## monoclinic CrCaSiO₅ in C2/c, monoclinic
r²SCAN+U results
Si–O nearest-neighbor distance: 1.63 Å
Cr–O nearest-neighbor distance: 1.79 Å
Ca–O nearest-neighbor distance: 2.35 Å

## LaY3 in Cmcm
DFT-r2SCAN results
Y–Y nearest-neighbor distance: 3.62 Å
La–La nearest-neighbor distance: 3.65 Å

## triclinic C₁₄H₁₀N₆ in P1̄, triclinic
r²SCAN+rVV10 results
C–H nearest-neighbor distance: 1.08 Å
C–N nearest-neighbor distance: 1.16 Å
N–N nearest-neighbor distance: 1.31 Å
C–C nearest-neighbor distance: 1.38 Å

## rhombohedral SnSc₂MgO₆ in R3, rhombohedral
DFT-r2SCAN results
Sn–O nearest-neighbor distance: 2.04 Å
Sc–O nearest-neighbor distance: 2.05 Å
Mg–O nearest-neighbor distance: 2.06 Å

## orthorhombic IrRu₅Hf₆ in Immm, orthorhombic
DFT-r2SCAN results
Hf–Ru nearest-neighbor distance: 2.79 Å
Hf–Ir nearest-neighbor distance: 2.81 Å

## orthorhombic Al₂Ca₈Si in Immm, orthorhombic
DFT-r2SCAN results
Ca–Si nearest-neighbor distance: 2.99 Å
Ca–Al nearest-neighbor distance: 3.32 Å
Ca–Ca nearest-neighbor distance: 3.34 Å

## hexagonal BaAt₂ in P6̄2m, hexagonal
r²SCAN+rVV10 results
Ba–At nearest-neighbor distance: 3.55 Å

## monoclinic Pd₈Si₂As in C2/m, monoclinic
DFT-r2SCAN results
Pd–Si nearest-neighbor distance: 2.33 Å
Pd–As nearest-neighbor distance: 2.50 Å